Simulation summary

compound & symmetry & system & theory & remark & result \\
\hline
W2S3Se & C2/m & Cr substituting for W (next to 4 S and 2 Se), 1 in 8 & PBE+D3(BJ) & doubtful & substitution energy 0.50 eV \\
hexagonal WO3 & P6/mmm & (11-20)-oriented surface, d_slab = 12.3 Å & PBEsol & - & ionization potential 6.51 eV \\